Simulation summary

When P at the Σ5 (310)[001] symmetric tilt grain boundary in fcc Ir (interstitial dopant, areal concentration 1.07×10¹⁸ m⁻²) is calculated with r2SCAN, the smallest distance between an phosphorus atom and any iridium atom is 2.30 Å, the Bader charge of the P solute is 0.28 e and the GB expansion along the plane normal, referenced to the clean GB is 0.10 Å.